Q: What does r2SCAN meta-GGA give for MgRh2Sn (Fm-3m)?
A: The shear modulus is 65.9 GPa, the Young's modulus is 175 GPa, the Poisson ratio is 0.32, the density is 9.34 g/cm³, the hydrostatic bulk modulus is 166 GPa and the universal anisotropy index is 1.2.

Q: What does r2SCAN meta-GGA give for CoTi5 (P63/mmc)?
A: The mean Bader basin volume (Ti) is 14.7 Å³ and the mean Bader basin volume (Co) is 21.9 Å³.

Task: estimate the r2SCAN+U result for RbCrC2O6 (R-3).
Answer: calculated least direct gap 3.29 eV

Q: What does r2SCAN meta-GGA give for Gd2NaF7 (R-3m)?
A: The formation energy is -4.1 eV per atom.

Q: What does r2SCAN meta-GGA give for CaZn2In (Pmma)?
A: The volume is 21 Å³ per atom.

Task: estimate the r2SCAN meta-GGA result for iron carbide (R-3c).
Answer: net magnetic moment 1.7 μB per atom
Measurements on Fe3C (cementite, Pnma) find a saturation moment per atom of 1.2 μB (291 K, average per Fe atom at 18 C).

Task: estimate the r2SCAN+rVV10 result for orthorhombic silver indium selenide.
Answer: band centre from the valence band top (filled shells, Se 4p) -2.77 eV

Q: What does r2SCAN+rVV10 give for Fr2YbCl4 (I4/mmm)?
A: The formation energy is -2.5 eV per atom.

Q: What does r2SCAN meta-GGA give for Sc5CoGa2 (Pbam)?
A: The net magnetic moment is 0.0 μB per atom.

Q: What does r2SCAN meta-GGA give for Mg2PdZn6 (C2/m) (remark: metallic, and in good metals electrons carry most of the heat)?
A: The bulk over shear modulus is 2.96, the longitudinal sound speed is 4.32 km/s, the transverse sound speed is 2.08 km/s, the mean sound speed is 2.34 km/s, the Debye temperature is 276 K and the minimum lattice thermal conductivity is 0.74 W/(m K).

Task: estimate the r2SCAN meta-GGA result for YCuZnGa2 (I-4m2).
Answer: permittivity at 633 nm (ε1) -0.97 and permittivity at 633 nm (ε2) 14

Q: What does r2SCAN+rVV10 give for AgBr5 (P21/m)?
A: The volume is 34 Å³ per atom.